- orthorhombic Pd₂Ca₂O₅ (Pbam, no. 55): r²SCAN ρ 5.37 g/cc, energy relative to competing phases 146 meV atom⁻¹, atomisation energy per atom 4.63 eV per atom
- tetragonal Al₃Mn₂ (I4/mmm, no. 139), double counting: fixed, bands: r2scan, kelvin: 600: r²SCAN+DMFT at 600 K with a fixed double counting minimum of the magnetic-ion character at the VBM and at the CBM (DMFT, 0 if gapless or if the gap is set by a wide band) 0.00 %
- hexagonal Ru₃TiB₂ (P6₃/mcm, no. 193): r²SCAN cell volume per atom 12.1 A^3/atom
- trigonal ordered Sn₀.₈Si₀.₂ (P-3, no. 147): r²SCAN ρ 5.23 g/cc, atomisation energy per atom 3.47 eV per atom, electronic DOS g(E_F) 0.083 per eV per atom
- rhombohedral Ni₃Ge₂(10-11) (R-3m, no. 166), treated as non-magnetic: r²SCAN surface formation energy 1.50 J/m²
- monoclinic NiCu₃O₆ (C2/m, no. 12): r²SCAN+U E_f -0.69 eV per atom
- monoclinic In₂Pt₂Te₅ (C2/m, no. 12): r²SCAN+rVV10 magnetic moment 0.00 Bohr magnetons per atom
- cubic CrMn₃O₆ (Ia-3, no. 206): r²SCAN, by a search for non-collinear orders total magnetic moment allowing for noncollinear order 0.00 μB per formula unit
- orthorhombic MgCN₂ (Cmcm, no. 63): r²SCAN+rVV10, harmonic min. optical phonon freq. at Γ (DFT-r2SCAN, neg. if imag.) 9 cm-1, r2SCAN wavenumber of the highest optical mode at Γ excluding the non-analytical term 2252 cm-1, min. cell-doubling phonon freq. (r2SCAN, imaginary as negative) 6 cm-1, softest unstable phonon frequency calculated with the r2SCAN functional (negative, or 0 if there is none) 0 cm-1, maximum phonon wavenumber at the r2SCAN level 2284 cm-1, average phonon frequency (r2SCAN) 598 cm-1
- monoclinic RuAuF₇ (P2₁/m, no. 11): r²SCAN+rVV10 (remark: the magnetic order is undecided) largest atom-resolved magnetic moment 1.52 Bohr magnetons, saturation magnetisation μ_0M_s 0.00 T, energy by which FM order is favored over the best competing order -10 meV per magnetic atom
- SrAcFeTaO6 (P-1): r²SCAN+U decomposition energy per O₂ released 6.77 eV per molecule, first-step weight loss due to O₂ release 2.5 %
- In2MoO6 (P2/c): r²SCAN cell volume per atom 12.1 A^3/atom